Compound & Symmetry & Case & Method & Remark & Result \\
\hline
Ba2SrIn & P4mm & substitutional Ca on the Ba site (12-fold site), 1 out of 16 & HISS & - & N(E) within ~0.4 eV of E_F 0.956 states/eV per atom \\
Ti2Ni2Ag & P4/mbm & substitutional Nb on the Ti site, 1 out of 12 & GAM & - & substitution energy 0.6 eV \\
ordered Hg0.5Zn0.5Se & P-4m2 & substitutional Al on the Zn site, 1 out of 8 & r²SCAN & - & substitution energy 0.2 eV \\
Y2Co2Zn & P4/mbm & substitutional Al on the Zn site, 1 out of 6 & r²SCAN+rVV10 & doubtful: it includes the strain energy of another functional's geometry & substitution energy -1.9 eV \\
ordered Cd0.25Hg0.25Zn0.5Se0.125S0.875 & Pm & - & GGA-PBEsol & - & E_form -0.6 eV/atom \\
L12 AgCu3 & - & (111) face, thickness t = 4.3 Å & DFT-LDA & - & N(E) within ~0.2 eV of E_F 0.299 states/eV per atom \\
Sr2Pt4Zn3Ga & C222 & substitutional Au on the Zn site (4-fold site), 1 out of 9 & MS-B86bl & - & N(E) within ~0.4 eV of E_F 0.316 states/eV per atom \\
RuCoCu2 & P4/mmm & (110) face, thickness t = 7.1 Å & HSE & - & computed VBM–CBM gap 0.0 eV \\